Calculated properties

With optB88-vdW, we obtain for substitutional thallium on the aluminum site (Tl_Al) in intermetallic Pt4Pd3Al in C2/m (1 in 4) (remark: doubtful: it includes the strain energy of another functional's geometry) a substitutional energy of 2.92 eV.